Simulation summary

According to DFT-r2SCAN, the (101) surface plane of La4Ni3O10 (space group I4/mmm) (top layer NiO, then O, NiO, O and La) has a vacuum work function of 4.30 eV.

According to DFT-r2SCAN, the (10-11) surface plane of Sc2BiSe (space group R-3m) (top layer half a layer of Se, then Sc) has a vacuum work function of 3.90 eV.

At the DFT-r2SCAN level, the (001) surface of TiNb4In (space group Cmmm) (ending in Nb2In over TiNb2) shows a vacuum work function of 3.57 eV.

According to DFT-r2SCAN, the (101) surface plane of Pd4S (space group P-421c) (top layer half a layer of Pd, then Pd and 2 S) has a vacuum work function of 4.93 eV.

At the DFT-r2SCAN level, the (0001) surface plane of TmIr3B2 (space group P6/mmm) (top layer half a layer of TmB2, then 3 Ir) shows a vacuum work function of 3.42 eV.

At the DFT-r2SCAN level, the (111) surface of Li2Ca (space group Fd-3m) (ending in 3 Li over Ca) shows a vacuum work function of 3.11 eV.

At the DFT-r2SCAN level, the (101) surface plane of TiMoCu (space group P4/nmm) (top layer MoCu, then Ti) shows a vacuum work function of 4.21 eV.

At the DFT-r2SCAN level, the (112) surface plane of Sr2Mn3Bi2O2 (space group I4/mmm) (top layer Sr, then Bi) shows a vacuum work function of 3.35 eV.

At the DFT-r2SCAN level, the (110) surface plane of B2 ZrRu (space group Pm-3m) (top layer ZrRu, then ZrRu) shows a vacuum work function of 4.19 eV.

At the DFT-r2SCAN level, the (101) surface plane of Pt2CuZn (space group I4/mmm) (top layer half a layer of Pt, then Cu) shows a vacuum work function of 4.98 eV.

According to DFT-r2SCAN, the (100) surface plane of HoB12 (space group Fm-3m) (top layer HoB4, then 4 B) has a vacuum work function of 3.61 eV. In experiments on HoB12 (phase not stated), the work function is 4.43 eV (compact sample, effective value at 1900 K, thermionic emission).

At the r²SCAN+rVV10 level, the (021) surface plane of In2Te (space group Cmcm) (top layer In, then In and Te) shows a vacuum work function of 4.13 eV.